Simulation summary

| Crystal | Space group | Case | Theory | Remark | Result |
|---|---|---|---|---|---|
| α-cristobalite SiO<sub>2</sub>(101) surface with 4.9 single silanol groups per nm² | - | band of the Si-O stretch of O bonded to Mo and Si (mixed with the Mo-O stretch of O bonded to Mo and Si; one mode per cell) at the reacting site before the step O-MoOCl3* + H2S → O-MoOCl2(SH)* + HCl (earlier: MoOCl4 binds at O-H and loses Cl as HCl), supercell cross-section 1.6 nm² | r2SCAN+rVV10 | - | mean bond distance of the stretching bonds 1.656 Å; longitudinal Cartesian force constant between the bonded atoms 16.0 eV/Å²; proportion of the band due to the named motion 54 % |
| gaseous SnF4(NMe3) | - | name: tetrafluoro(trimethylamine)tin | G0W0@ωB97X-D3(BJ)//ωB97X-D3(BJ) | not checked against measurements | electron binding energy of occupied level 8, numbered downward from the highest with degenerate levels taken together 14.9 eV; electron binding energy of occupied level 9, numbered downward from the highest with degenerate levels taken together 15.1 eV; electron binding energy of occupied level 10, numbered downward from the highest with degenerate levels taken together 15.5 eV; electron binding energy of occupied level 11, numbered downward from the highest with degenerate levels taken together 16.0 eV; electron binding energy of occupied level 12, numbered downward from the highest with degenerate levels taken together 17.6 eV; electron binding energy of occupied level 13, numbered downward from the highest with degenerate levels taken together 17.6 eV |
| monoclinic HfO2 | P21/c | Ba on Hf's site next to Ta on Hf's site, charge 0, spin 1/2, about C1 symmetry | hybrid DFT (HSE06) | this charge is never the stable one | integrated spin density summed over all Ba sites 0.02 electrons; integrated spin density summed over all Hf sites -0.03 electrons; integrated spin density summed over all O sites 1.01 electrons; integrated spin density summed over all Ta sites 0.00 electrons |
| Al<sub>2</sub>Se<sub>3</sub> monolayer (α-In<sub>2</sub>Se<sub>3</sub> prototype) | - | concerted switching at fixed lattice vectors, initial configuration with the CN = 4 metal below and the CN = 6 metal above, s the path length through all atomic coordinates | r2SCAN+rVV10 | not checked against measurements | energy relative to the start at s = 0.28 Å 8.7 meV per 5-atom cell; energy relative to the start at s = 0.57 Å 30.1 meV per 5-atom cell; energy relative to the start at s = 0.87 Å 58.4 meV per 5-atom cell; energy relative to the start at s = 1.18 Å 87.4 meV per 5-atom cell; energy relative to the start at s = 1.49 Å 112.4 meV per 5-atom cell; energy relative to the start at s = 1.82 Å 129.9 meV per 5-atom cell |
| tetragonal WSi<sub>2</sub> | #139 | unsupported (001) film with a thickness of 3.12 nm, made, slab of 24 atomic planes cleaved to leave Si 1.29 Å above the underlying W plane on each face, conduction along [110] at 300 K | PBEsol on rescaled r2SCAN geometries | not checked against measurements | ballistic-limit G/W 8.73 G₀/nm; Sharvin conductance per unit area 0.217 ×10¹⁵ S/m²; ballistic conductance per unit area relative to bulk 1.58; relative conductivity σ/σ<sub>bulk</sub> (constant-τ approximation, same τ for both) 1.22 |
| hydroxylated β-Ga2O3(010), with 5.8 terminal OH and 5.8 bridging OH per nm² | - | surface Ga atom (bonded to 5 O, and to Cl of the adsorbate; 1.8 Å below the adsorbate-free surface's top heavy atom) beside the adsorbed product of the step O-H* + AlCl3 → O-AlCl2* + HCl, coverage 0.73 per nm² | r2SCAN ΔSCF on r2SCAN+rVV10 geometries | its lab check passed, but had no case like this; its calibration, in a metal, may not carry over; the product may have lower forms | Ga 2p3/2 BE (vs. E<sub>vac</sub> of the adsorbate-free surface, one-point calibration to experiment) 1122.56 eV |
| polar orthorhombic HfO<sub>2</sub> (No. 29) with La on 12.5% of cation sites, filling adjacent cation planes perpendicular to the b axis one after another, and compensating vacancies on 3.12% of O sites | - | fully relaxed Hf<sub>28</sub>La<sub>4</sub>O<sub>62</sub> supercell | DFT (r2SCAN) | not checked against measurements | polycrystalline bulk modulus in the Hill approximation 187 GPa; Hill-averaged shear modulus 93 GPa |
| α-Al2O3 | R-3c | Zr on Al's site next to interstitial H, charge -2, spin 1, about C3 symmetry, nucleus: H with 1 Al at 1.61 Å and 1 Zr at 1.78 Å, part of the defect, 1.78 Å from the atom with the most spin | r2SCAN on HSE06 geometries | - | A<sub>iso</sub>(¹H) -15.1 MHz; ¹H anisotropic hyperfine constant b (A∥ = a + 2b) 5.33 MHz; net unpaired spin inside the atomic Voronoi polyhedron 0.127 electrons |
| hexagonal Ru | #194 | Ni randomly substituted for Ru, concentration of 3.1 per 100 host sites | DFT-PBEsol | - | shortest Ni–Ni distance 2.62 Å; minimum interatomic distance r<sub>min</sub> for Ni-Ru pairs 2.59 Å; shortest Ru–Ru distance 2.59 Å |
| one Cd atom on free-standing pristine monolayer 1T-PtS2 | - | - | RPBE on r2SCAN+rVV10 geometries | the same calculation in r2SCAN+rVV10 missed its lab check; may not be converged; the highest hop lies on one face, not in the crossing | saddle-point energy for passing through, measured from the free-atom limit 3.22 eV |
| reactant complex of the gas-phase ligand exchange Pt(acac)2 + Al(CH3)2Cl → Pt(acac)Cl + Al(acac)(CH3)2 | - | singlet; acac: acetylacetonate | ωB97M-V//ωB97X-D3(BJ) | not checked against measurements | 298 K enthalpy referenced to the isolated reactants -86.8 kJ mol⁻¹ |
| Ni(acac)2 adsorbed on Al-terminated Ni2Al3(10-11) | - | acac: acetylacetonate | detailed balance with unit sticking on r2SCAN+rVV10//rev-vdW-DF2 | the same calculation in rev-vdW-DF2 missed its lab check on binding energies | lg(k<sub>des</sub>/s⁻¹) at T = 200 °C -41.7; lg(k<sub>des</sub>/s⁻¹) at T = 300 °C -31.1; lg(k<sub>des</sub>/s⁻¹) at T = 400 °C -23.6 |
| amorphous GaZnO_x (Ga/Zn = 1/2) | - | Ga atom (with a share of the trapped electrons; neighbours O at 1.91, 1.93 and 2.00 Å; nearest metal Zn at 2.47 Å; 1.42 Å from the defect) at an O vacancy (charge 0; the missing O was bonded to 1 Ga and 3 Zn; nearest metals Ga at 1.4 Å, Zn at 2.0 Å, Zn at 2.4 Å, Zn at 2.5 Å and Ga at 3.4 Å) | r2SCAN ΔSCF | not checked against measurements; a learned potential made the glass; includes a lasting rearrangement of the glass | Ga 2p core-level binding energy shift relative to the Ga average in the defect-free film -0.66 eV |
| 2H-WS<sub>2</sub> | #194 | Va<sub>S</sub>-H<sub>i</sub> complex, 2H polytype, at the measured lattice, charge -1, C3v symmetry, local vibrational mode: the 2nd highest of 2, 2-fold degenerate | DFT (r2SCAN) | the ground state's spin is unsure | fraction of the mode's kinetic energy localized on the defect's H atom 0.95 |
| aqueous oxidation of the Si-Si bond of SiF3-SiF3 (a cluster model of silicon) by peracetic acid | - | 3 additional explicit water molecules, 1 M etchant, stepwise oxidation | LC-ωPBE-D3(BJ)/SMD//B3LYP-D4 | this method missed its lab check; in ωB97M-V/SMD it lies below a neighboring minimum, so is no barrier from that side | ΔG(TS3, H transfer) vs. separated reactants at 25 °C -6.1 kJ mol⁻¹ |
| wurtzite AlN | #186 | K<sub>Al</sub>, M<sub>tot</sub> = 0 μ_B at q = 0, M<sub>tot</sub> = 1 μ_B at q = -1 | HISS | the spin is unsure; may be a broken-symmetry spin state; such values missed their lab check | PL band width W(0 K) for electron capture by the 0 state 0.55 eV; FWHM at 0 K of the luminescence from hole capture by a centre of charge -1 0.55 eV |
| otherwise H-covered InN(0001) | - | reaction AlCl3(g) + NH2* → NH(AlCl2)* + HCl(g) (exchange with a surface group; the two bonds swap partners) at a surface In atom, H on three top atoms in four, a neighbouring In bears H, 1.30 nm² cell | r2SCAN+rVV10 | other bonds change too; the saddle covers only a later part of the step; the saddle may be that of another motion; the surface rearranged as it relaxed | zero-point-energy correction to E<sub>a</sub> (intermediate as reference) -0.18 eV; zero-point energy correction to the transition-state energy relative to the separated reactants -0.13 eV |
| polar orthorhombic HfO<sub>2</sub> (No. 29) with 3.12% of the anions replaced by N and 1.56% of the O sites vacant to balance charge | - | Hf<sub>32</sub>O<sub>61</sub>N<sub>2</sub> supercell of a (111) film at +2% biaxial strain, uniform switching path through Pbcm with oxygen crossing the cation planes | DFT (LDA) | not checked against measurements | switching barrier E<sub>b</sub> 183.8 meV per formula unit; reaction energy of polarization switching, E<sub>final</sub> − E<sub>initial</sub>, without dopant rearrangement 15.7 meV per formula unit; ferroelectric polarization P<sub>s</sub> along c, half of the total reversal 2P_s 69.7 μC/cm² |
| interstitial-type O defect near the boundary of non-crystalline HfO<sub>2</sub> on non-crystalline SiO<sub>2</sub> | - | site in a-HfO<sub>2</sub> at 6.0 Å from interface no. 1, bound to 2 O in the +2 state and to 3 Hf in the -2 state | TASK | one site in one model; includes a wider rearrangement of the stack; the defect moves or rebonds away from this site; not converged with the cell's size; its depth differs with its charge; the same calculation in HSE06 missed its lab check | E(0/-2) − E<sub>V</sub>, with E<sub>V</sub> of amorphous HfO<sub>2</sub> 0.76 eV |
| third transition state (TS3) in the aqueous hydrolysis of the Si-N bond of the SiF<sub>3</sub>-NHSiH<sub>3</sub> cluster model of silicon nitride | - | 4 further explicit waters, in pure water, associative path; at this point: H transfer | B3LYP-D4/C-PCM | - | d(Si–N) for the bond to the leaving group 1.796 Å; absolute value of the imaginary frequency 975 cm-1 |
| PtAl2 | Fm-3m | dissolved K, rich limits set by the pure elements or spontaneous vacancies, ignoring other compounds | DFT (r2SCAN) | this method missed its lab check; this route is in doubt | Pt-rich equilibrium activation enthalpy of diffusion via V_Al, with its most stable site as the zero of energy 1.15 eV; equilibrium activation energy for diffusion by the Al vacancy mechanism, relative to its most stable site (Al-rich limit) 3.80 eV |
| MoOCl<sub>3</sub>* dissociation to MoCl<sub>3</sub>* + O* on Al/Mo(110) with 14.3 Al atoms/nm² | - | cell cross-section 1.12 nm^2 | rev-vdW-DF2 | this method missed its lab check on clean surfaces' barriers; further bonds break past the saddle | saddle-point energy with respect to the gaseous reactant -3.18 eV; coverage-induced shift of the transition-state energy from its clean-surface value, both relative to the gas phase 1.62 eV |
| aqueous Si(CH<sub>3</sub>)(OH)<sub>2</sub>-NHSiH<sub>3</sub> + H<sub>2</sub>F<sub>3</sub>⁻ reaction (Si–N cleavage, SiCN cluster model) | - | associative attack at 1 molar etchant, with 3 more water molecules included explicitly | ωB97M-V/SMD//B3LYP-D4 | this method missed its lab check; the change with temperature is unreliable; ωB97M-V's Si-N barriers are far below those from measured etch rates | maximum Gibbs energy rise from the reactants or any minimum to a later transition state at 80 °C 63.2 kJ mol⁻¹; log10 of the Eyring rate constant per bond (s⁻¹) at 80 °C and 1 M etchant 3.5 |
| CH2OH adsorbed on Al/Cu-terminated θ-CuAl2(101) | - | - | rev-vdW-DF2 | this method missed its lab check | reaction energy to form it from the gases CH<sub>4</sub>, H<sub>2</sub>O and H<sub>2</sub> 1.01 eV |
| trigonal W<sub>2</sub>C | #162 | In diffusion by exchange with a vacancy, substitutional on the W site, paired with V_W | PBEsol on r2SCAN geometries | not checked against measurements; the host rearranges differently round the pair and the lone vacancy | E<sub>b</sub>(solute–vacancy), with E<sub>b</sub> > 0 for attraction 0.86 eV |
| c-Si | - | Bi<sub>Si</sub>-Si<sub>i</sub> complex, charge 0, spin 1/2, about Cs symmetry, nucleus: Si with 4 Si at 2.29 to 2.36 Å, 3.69 Å from the atom with the most spin, mean of 2 alike | PBEsol on HSE06 geometries | the isotropic part lacks core polarization | isotropic hyperfine constant a(²⁹Si) -33.6 MHz; A<sub>dip</sub>(²⁹Si) (A∥ = A<sub>iso</sub> + 2A_dip) -1.46 MHz |
| clean GaN(10-10) | - | ordered monolayer of the thiol C2H6S (R-SH → RS* + H*, R = ethyl, H* on a surface anion) | optB88-vdW on rev-vdW-DF2 geometries | this kind of calculation missed its lab check | molecular areal density of lowest energy per molecule (candidates 2.43, 3.04 and 4.06) 3.04 molecules/nm² |
| the reaction Hf(N(CH3)2)3(Cp)* → Hf(CH3NCH2)(N(CH3)2)2(Cp)* + H* on Hf/N-terminated HfN(100) | - | - | r2SCAN+rVV10//rev-vdW-DF2 | the same calculation in rev-vdW-DF2 missed its lab check | activation energy from the adsorbed reactant 1.15 eV; saddle-point energy with respect to the gaseous reactant -1.85 eV |
| intergranular diffusion of Si along the Σ5 (210)[001] symmetrical tilt boundary in fcc Al | - | - | RPBE | the same calculation in r2SCAN missed its lab check | diffusion barrier of the Si_AlV_Al pair along [001] 0.45 eV; diffusion barrier of the Si_AlV_Al pair along [1-20] 0.52 eV; Si interstitial(cy) migration barrier along [001] 0.46 eV; Si interstitial(cy) migration barrier along [1-20] 0.81 eV |
| Mn substituting for Cu at the coincidence interface of Al-terminated θ-CuAl2(001) with Ta-terminated WC-type TaN(0001) | - | one solute atom per 1.08 nm², matched at 3:15 surface cells, rotated by 15°, TaN strained by 0.1% and -3.7% | DFT (r2SCAN) | this method missed its lab check; an idealized interface, with no sites tried inside the TaN; may depend strongly on the coverage; the host has moments that may be an artifact; the conductor would break within itself first; the fracture surfaces are metastable | Rice-Wang embrittlement energy per solute atom, signed negative for embrittlers and positive for cohesion enhancers, solute ending up on the CuAl<sub>2</sub> fracture surface -0.23 eV; shift in the work of separation per unit interface area due to segregation, for cleavage leaving the solute on CuAl<sub>2</sub> -0.03 J m⁻² |
| the second transition state in the aqueous cleavage of the Zn-O bond of Zn(OH)(H2O)2-OIn(OH)2(H2O) (a cluster model of an oxide of In, Ga, Zn or Sn, such as IGZO or ITO) by HF2⁻ | - | 3 further explicit waters, etchant at 1 mol/L, a path on which the metal first binds the new group; at this point: Zn-O breaks | ωB97M-V/SMD//B3LYP-D4 | - | intrinsic atomic orbital (IAO) charge on the Zn center 1.57 e; IAO charge q(O) of the leaving atom -0.95 e |
| monoclinic ZrO2 | P21/c | La on Zr's site next to Nb on Zr's site, charge +1, spin 1/2, about C1 symmetry, nucleus: Nb with 7 O at 1.87 to 2.30 Å, part of the defect, 4.65 Å from the atom with the most spin | hybrid DFT (HSE06) | transition-metal guests' couplings missed their lab check; a lower, rearranged state exists | ⁹³Nb HFC principal value (smallest in magnitude) 0.09 MHz; intermediate-magnitude principal value of the ⁹³Nb hyperfine tensor -0.45 MHz; ⁹³Nb principal hyperfine coupling constant of largest magnitude -0.60 MHz; A<sub>iso</sub>,core(⁹³Nb) 0.01 MHz |